1. the reaction Ru(chd)(CO)3(g) + 8 Al(CH3)3(g) → RuAl6(s) + 2 AlH(CH3)2(g) + C6H6(g) + 3 CO(g) + 20 CH3(g), chd: 1,3-cyclohexadiene: ωB97M-V with measured sublimation enthalpies and rev-vdW-DF2's formation energy of the solid (remark: this method missed its lab check) enthalpy change of the reaction at 298 K 35.07 eV
2. amorphous 3:1:2 indium-gallium-zinc oxide, Zn atom (bonded to 4 O at 1.93 to 2.02 Å), defect-free, quenched sample 4: r2SCAN (remark: such values missed their lab check; a learned potential made the glass) ⁶⁷Zn quadrupolar coupling constant C_Q 16.9 MHz, EFG asymmetry parameter η 0.33
3. clean Cu2O(111) surface, reaction Cu(acac)* + H* (on O) → Cu vacancy holding 1 H + Cu(acac)(g) at a top Cu atom (originally bonded to 1 O), 1.24 nm² cell: HSE06-D3(BJ)//r2SCAN+rVV10 (remark: not checked against measurements; its electronic state is in doubt) E_des of the etch product 3.91 eV
4. Al-O hydrolysis step in acidic wet etching of Al2O3 (modeled by the Al(OH)2(H2O)-OAl(OH)2(H2O) cluster) with aqueous H3O⁺, 3 further explicit waters, etchant at 1 mol/L, hydrolysis: B3LYP-D4/C-PCM (remark: this method missed its lab check; the metal has fewer neighbors than in many solids, so may react far more easily than its film; the metal may hold too few waters; ωB97M-V's barriers on metals are below measured ones; forms with a further bridge, which can be much lower, were left out) increase in Gibbs energy at 25 °C across the pair of points setting the barrier in ωB97M-V 49.9 kJ mol⁻¹
5. amorphous InGaZnO4 of low density (4.75 g/cm³), O atom (bonded to 2 Ga and 2 Zn; 2.83 Å from the defect) at an O vacancy holding two H (charge 0; as two H on metals; the missing O was bonded to 1 In, 1 Ga and 1 Zn; nearest metals Ga at 2.0 Å, Zn at 2.2 Å, In at 2.2 Å, Ga at 3.0 Å and Zn at 3.7 Å): HSE06 on r2SCAN geometries (remark: such values missed their lab check; a learned potential made the glass) C_Q(¹⁷O) 2.95 MHz
6. adlayer of dmpd on Ru(10-11), 0.93 nm² cell, dmpd: 2,4-dimethylpentadienyl: rev-vdW-DF2 surface work function at 1.1 adsorbates/nm² 4.03 eV, mean net charge per adsorbate from Bader analysis, coverage 1.1 per nm² -0.64 e, surface work function at 2.2 adsorbates/nm² 3.48 eV, mean net charge per adsorbate from Bader analysis, coverage 2.2 per nm² -0.70 e
7. ZrFCl2⁻ + Cl dissociation channel of electron attachment to an isolated ZrFCl3 molecule: B2GP-PLYP-D3(BJ)//ωB97X-D3(BJ) (remark: not checked against measurements; a ground state's spin is unsure) thermochemical threshold E_th(0 K) 3.72 eV
8. polar orthorhombic (Pca21) ZrO2 with Gd on 6.25% of the cation sites and compensating vacancies on 1.56% of the O sites, (001) film at +1% biaxial strain, one quasi-random Zr30Gd2O63 cell, uniform polarization reversal with oxygen crossing the cation planes, through Pbcm: HSE06 on r2SCAN+rVV10 geometries (remark: not checked against measurements) ΔE_sw (switching barrier) 186.4 meV per formula unit
9. the gas-phase ion-pair formation e⁻ + Te(OH)(OiPr) → Te(OH)⁻ + OiPr⁺ (rearranged) + e⁻: ωB97M-V//ωB97X-D3(BJ) (remark: not checked against measurements) thermochemical threshold E_th(0 K) 6.18 eV
10. reversible dissociation of C5H9NO4(aq) to C5H8NO4⁻(aq) and H⁺(aq), ligand, in any protonation state: L-glutamate: ωB97M-V/C-PCM//B3LYP-D4 with no outer waters and a literature proton hydration energy (remark: the same calculation in ωB97M-V/SMD missed its lab check) acid dissociation constant (pKa) at 25 °C 5.0
11. free-standing (101) slab of polar orthorhombic (Pca21) ZrO2 with 8 cation layers, polar axis c, with 1 H2O taken up on each face per 37 Å² cell: r2SCAN+rVV10 (remark: this method missed its lab check; includes the effect of the field from its faces' net charge; it may have no barrier to the lower form; only metastable) ΔE_ads per H2O vs. the bare slab (exothermic if negative) -2.012 eV
12. the aqueous conversion of [FeF3(OH)(H2O)2]⁻ (distorted octahedral, sextet) to [FeF3(OH)]⁻ (tetrahedral, sextet), balanced by liquid water: LC-ωPBE-D3(BJ)/SMD//B3LYP-D4 with no outer waters (remark: not checked against measurements) standard free energy change ΔG° at 25 °C -32.6 kJ mol⁻¹